DFT results

| formula | symmetry | case | functional | net magnetic moment [μB per atom] |
|---|---|---|---|---|
| CoBi2O6 | P-31m | - | PBEsol | 0.17 |
| BaMoSe<sub>3</sub> | P6<sub>3</sub>/mmc, No. 194 | - | LAK | 0.33 |
| Cr2TaNbC4 | Cmmm | - | HSE06 | 0.65 |
| AlB<sub>2</sub>Mn<sub>2</sub> MAB phase | - | +2.4% biaxial strain in the (001) plane, other dimensions held | r2SCAN | 0.85 |
| Ba<sub>3</sub>Mn<sub>2</sub>O<sub>6</sub>Sr | C2, No. 5 | - | HSE06 | 0.58 |
| CdCoMnSi | P4mm, No. 99 | +3.6% biaxial strain in the (100) plane, other dimensions held | PBEsol | 0.66 |
| CuAgBiF8 | Cm | -0.75% uniaxial strain along [100] | PBEsol | 0.09 |
| S<sub>2</sub>Se<sub>2</sub>VW | P-3m1, No. 164 | - | r²SCAN+D3(BJ)+SOC | 0.16 |